DFT results

HSE06 predicts that CuAu3Re (C2/c) (-1% biaxial strain in the (100) plane) (remark: doubtful) has a strain energy of 2.896 meV per atom and a mean biaxial stress (tension positive) of -2.883 GPa. SevenNet-l3i5 (machine-learned potential) predicts that hcp aluminum (P6_3/mmc) (+3.6% shear strain between [0001] and [11-20]) has a strain energy of 0.895 meV per atom and a shear stress of 0.469 GPa. PBEsol predicts that TiSn3S6Se2 (C2) (+1.6% biaxial strain in the (100) plane, other dimensions held) has a strain energy of 2.748 meV per atom and a mean biaxial stress (tension positive) of 1.260 GPa. r²SCAN predicts that SnGe4Se5 (C2/m) (-0.5% uniaxial strain along [100]) has a strain energy of 0.172 meV per atom and an applied uniaxial stress (σ > 0 for tension) of -0.382 GPa. rev-vdW-DF2 predicts that antimony tritelluride (P-3m1) (+3% uniaxial strain along [1-100], other dimensions held) has a strain energy of 5.454 meV per atom and an applied uniaxial stress (σ > 0 for tension) of 1.734 GPa. PET-OMAD-S+D3(BJ) (machine-learned potential) gives SbOBr (P4/nmm) (+3% biaxial strain in the (001) plane) (remark: doubtful: it relaxed to a cell whose proportions differ from the given one's by over 8%) a strain energy of 15.45 meV per atom and a mean biaxial stress (tension positive) of 4.370 GPa. PBEsol gives KVCl6 (F-43m) (-1% uniaxial strain along [111]) a strain energy of 0.139 meV per atom and an applied uniaxial stress (σ > 0 for tension) of -0.123 GPa. r²SCAN gives Pb2RhHf6 (P-62m) (+1% uniaxial strain along [0001]) (remark: doubtful) a strain energy of 0.734 meV per atom.